Computed values

When the MoSe2(0001) (P63/mmc)/Ge(111) (Fd-3m) heterojunction, coincidence cell 2 is calculated with r2SCAN+rVV10 with HSE06 band edges, the valence-band edge of MoSe2 above that of Ge is -0.850 eV and the conduction-band edge of MoSe2 above that of Ge is -0.119 eV.